DFT results

ZnCoNb (#189) by DFT (r2SCAN) => V/N 13.9 A^3/atom
V3RuIr6 (P21/m) by DFT (r2SCAN) => V/N 13.8 A^3/atom
MnMoSb (#216) by DFT (r2SCAN) => V/N 17.0 A^3/atom
InPtMgSc (#216) by DFT (r2SCAN) => V/N 18.8 A^3/atom